formula & space group & theory & largest atomic moment [μB] & magnetisation [T] & lead of parallel spins over the best other order [meV per magnetic atom] \\
\hline
FeAlTa$_{2}$O$_{8}$ (iron aluminum tantalum oxide) & P2/m & r2SCAN+U & 4.02 & 0.00 & -2 \\